With HSE06, we obtain for a near-interface V_Si at SiO₂/4H-SiC(11̄00) (1.9 Å past interface 1 into 4H-SiC, position bonded to 4 carbon atoms) (remark: one site in one model; the defect moves or rebonds away from this site; its rebonding leaves an atom further out short of a bond; a broken-symmetry spin state; this method missed its lab check) an effective correlation energy U_eff at charge state +1 of 0.74 eV and an effective correlation energy U_eff at charge state 0 of 0.82 eV.